Simulation summary

a-InZnO (In:Zn = 1:1), In atom (neighbours O at 2.07, 2.11, 2.13, 2.16 and 2.39 Å; H at 2.43 Å; nearest metal Zn at 2.99 Å; 2.43 Å from the defect) at interstitial H (charge 0; as H on metal; nearest metals Zn at 1.7 Å, In at 2.1 Å, In at 2.4 Å, In at 3.0 Å and In at 3.3 Å); HSE06 on r2SCAN geometries (remark: a learned potential made the glass; the structure isn't a minimum in HSE06; this form is never the stable one in HSE06); s-orbital spin population in the atom's PAW sphere: -0.003 electrons; p-projected spin density integrated over the atomic PAW sphere: -0.003 electrons; d contribution to the atomic spin moment inside the PAW sphere: 0.002 electrons
amorphous multicomponent oxide with In, Ga and Zn cations in a mole ratio of 1:2:1, Zn atom (neighbours O at 1.91, 1.97, 2.05 and 2.12 Å; nearest metal In at 3.04 Å; 2.04 Å from the defect) at an O vacancy (charge +1; the missing O was bonded to 2 Ga and 1 Zn; nearest metals Ga at 1.7 Å, Zn at 2.0 Å, Ga at 2.6 Å, Zn at 3.4 Å and Ga at 3.5 Å); HSE06 on r2SCAN geometries (remark: a learned potential made the glass; this form is never the stable one in HSE06); s-orbital spin population in the atom's PAW sphere: 0.003 electrons; p-projected spin density integrated over the atomic PAW sphere: 0.007 electrons; d contribution to the atomic spin moment inside the PAW sphere: 0.010 electrons